First-principles data

When Re migration by the vacancy mechanism in OsAl [Pm-3m] (on Al's site, paired with a vacancy of Al) is calculated with RPBE on r2SCAN geometries (remark: not checked against measurements; in the lowest pair an atom of Os has filled the Al vacancy and left its own site empty), the solute–vacancy binding energy (positive = attractive) is 0.36 eV.